1. α-cristobalite SiO₂(101) with an F coverage of 4.9 nm⁻², ligand transfer F* + Al(CH3)2(OCH3) → OCH3* + AlF(CH3)2, which hands OCH3 to a top Si atom (originally bonded to 3 O and 1 F), simulation cell with a 1.63 nm² cross-section parallel to the surface: HSE06-D3(BJ)//r2SCAN+rVV10 (remark: not checked against measurements) adsorption energy before reaction (negative if bound) -1.20 eV, energy change of reaction, separated reactants to products after desorption -0.36 eV
2. Ge(100)-(2×1) with one OH and one H per dimer, all OH on the same side of the dimer row, reaction O-H* + InMe3 → O-InMe2* + CH4 (first ligand exchange), cell cross-section 1.28 nm² parallel to the surface: ωB97M-V//r2SCAN+rVV10 (remark: not checked against measurements) adsorption energy before reaction (negative if bound) -1.11 eV, energy change on going from the separated reactants to the separated products -1.63 eV, E_rxn with the gaseous product still adsorbed, relative to the separated reactants -1.82 eV, energy of desorption of the gaseous product 0.20 eV
3. Si(100)-(2×1):H (one H per dimer atom), reaction Si-H* + SiH3Me → Si-SiH2Me* + H2 (ligand exchange on a hydrogen-ended surface), calculated in a cell of 1.18 square nanometers: HSE06-D3(BJ)//r2SCAN+rVV10 with a CCSD(T) cluster correction (remark: not checked against measurements) reactant adsorption energy (negative if bound) -0.31 eV, final-state energy with the by-product desorbed, referenced to the isolated reactants -0.20 eV
4. adsorbate-free InAs(110), reaction Ga(C2H5)3(g) → Ga(C2H5)2* + C2H5* (dissociative adsorption; Ga(C2H5)2 goes to the As atom and C2H5 to the In atom) at two bonded surface atoms (bare In and bare As), cell cross-section 1.57 nm² parallel to the surface: r2SCAN+rVV10 (remark: not checked against measurements) adsorption energy before reaction (negative if bound) -1.36 eV, overall reaction energy, from the separated reactants to the product -1.38 eV
5. (0001) face of β-Si₃N₄ carrying 6.0 Si–H and 6.0 NH per nm², etch step (*N)2(*NH)SiH + HCl(g) → (*N)2SiHCl···*NH2 (HCl adding across the Si-N back bond (to *NH)), computational cell spanning 1.50 nm² in the surface plane: rev-vdW-DF2//r2SCAN+rVV10 (remark: not checked against measurements) reactant adsorption energy (negative if bound) -0.29 eV